Within rev-vdW-DF2, an ordered monolayer of the alkyne C10H18 (R-C≡CH → RCC* + ½ H2, R = octyl) on bare (111)-oriented platinum surface (surface density 3.75 molecules per nm², 1 in each cell) (remark: this kind of calculation missed its lab check) is found to have a SAM thickness (uncoated surface's top atom to molecules' top atom, H atoms excluded) of 8.8 Å.

An ordered monolayer of the phosphonic acid C12H27O3P (R-PO(OH)2 → RPO3H* + ½ H2, R = dodecyl) on bare (0001)-oriented rhenium surface (surface density 5.08 molecules per nm², 1 in each cell) was studied in rev-vdW-DF2 (remark: this kind of calculation missed its lab check), where its SAM thickness (uncoated surface's top atom to molecules' top atom, H atoms excluded) equals 16.2 Å.

An ordered monolayer of the phosphonic acid C8H19O3P (R-PO(OH)2 → RPO3H* + ½ H2, R = octyl) on bare (111)-oriented palladium surface (surface density 4.36 molecules per nm², 2 in each cell) was studied in rev-vdW-DF2 (remark: this kind of calculation missed its lab check; r2SCAN+rVV10's magnetism here may be an artefact), where its SAM thickness (uncoated surface's top atom to molecules' top atom, H atoms excluded) equals 11.3 Å.

Within rev-vdW-DF2, an ordered monolayer of the alkyne C12H5F17 (R-C≡CH → RCC* + ½ H2, R = 1H,1H,2H,2H-perfluorodecyl) on bare (100)-oriented copper surface (surface density 2.63 molecules per nm², 1 in each cell) (remark: this kind of calculation missed its lab check) is found to have a SAM thickness (uncoated surface's top atom to molecules' top atom, H atoms excluded) of 11.2 Å.

Within rev-vdW-DF2, an ordered monolayer of the carboxylic acid C3H6O2 (R-COOH → RCOO* + H*, R = ethyl, H* on a surface anion) on pristine (101̄0) face of AlN (surface density 2.59 molecules per nm², 2 in each cell) (remark: this kind of calculation missed its lab check) is found to have a SAM thickness (uncoated surface's top atom to molecules' top atom, H atoms excluded) of 3.9 Å.

Within rev-vdW-DF2, an ordered monolayer of the sulfonic acid C6H6O3S (R-SO3H → RSO3* + ½ H2, R = phenyl) on bare Co(0001) (3.81 molecules per nm², 2 per cell) (remark: this kind of calculation missed its lab check) is found to have a SAM thickness (uncoated surface's top atom to molecules' top atom, H atoms excluded) of 7.1 Å.

Within rev-vdW-DF2, an ordered monolayer of the alcohol C8H18O (R-OH → RO* + H*, R = octyl, H* on a surface anion) on bare tetragonal SrTiO3(001), TiO2-ended (3.3 molecules per nm², 1 per cell) (remark: this kind of calculation missed its lab check) is found to have a SAM thickness (uncoated surface's top atom to molecules' top atom, H atoms excluded) of 7.6 Å.

Within rev-vdW-DF2, an ordered monolayer of the alkyne C6H10 (R-C≡CH → RCC* + ½ H2, R = butyl) on bare (111)-oriented iridium surface (surface density 5.24 molecules per nm², 1 in each cell) (remark: this kind of calculation missed its lab check) is found to have a SAM thickness (uncoated surface's top atom to molecules' top atom, H atoms excluded) of 7.1 Å.

Within rev-vdW-DF2, an ordered monolayer of the thiol C6H6S (R-SH → RS* + ½ H2, R = phenyl) on bare Mo₂N(001) in its β phase (surface density 3.69 molecules per nm², 2 in each cell) (remark: this kind of calculation missed its lab check; r2SCAN+rVV10's magnetism here may be an artefact; a ring has leant over, and binds through its carbons) is found to have a SAM thickness (uncoated surface's top atom to molecules' top atom, H atoms excluded) of 4.4 Å.

An ordered monolayer of the alkyne C8H6 (R-C≡CH → RCC* + ½ H2, R = phenyl) on pristine (100) face of TiN (surface density 3.74 molecules per nm², 1 in each cell) was studied in rev-vdW-DF2 (remark: this kind of calculation missed its lab check), where its SAM thickness (uncoated surface's top atom to molecules' top atom, H atoms excluded) equals 5.8 Å.

Within rev-vdW-DF2, an ordered monolayer of the carboxylic acid C7H6O2 (R-COOH → RCOO* + ½ H2, R = phenyl) on bare Nb(110) (3.72 molecules per nm², 2 per cell) (remark: this kind of calculation missed its lab check; a carboxylate has bent over, and binds through its carbon too) is found to have a SAM thickness (uncoated surface's top atom to molecules' top atom, H atoms excluded) of 5.3 Å.

An ordered monolayer of the carboxylic acid C19H38O2 (R-COOH → RCOO* + H*, R = octadecyl, H* on a surface anion) on bare α-Al2O3(1-102) (2.74 molecules per nm², 2 per cell) was studied in rev-vdW-DF2 (remark: this kind of calculation missed its lab check), where its SAM thickness (uncoated surface's top atom to molecules' top atom, H atoms excluded) equals 13.3 Å.

An ordered monolayer of the phosphonic acid C18H39O3P (R-PO(OH)2 → RPO3H* + H*, R = octadecyl, H* on a surface anion) on bare GaN(10-10) (2.43 molecules per nm², 2 per cell) was studied in rev-vdW-DF2 (remark: this kind of calculation missed its lab check; protons moved, so the layer isn't quite the equation's product), where its SAM thickness (uncoated surface's top atom to molecules' top atom, H atoms excluded) equals 13.0 Å.

Within rev-vdW-DF2, an ordered monolayer of the thiol C10H5F17S (R-SH → RS* + ½ H2, R = 1H,1H,2H,2H-perfluorodecyl) on bare CoSi2(111), ending in a Si-Co-Si trilayer (surface density 2.34 molecules per nm², 2 in each cell) (remark: this kind of calculation missed its lab check) is found to have a SAM thickness (uncoated surface's top atom to molecules' top atom, H atoms excluded) of 10.7 Å.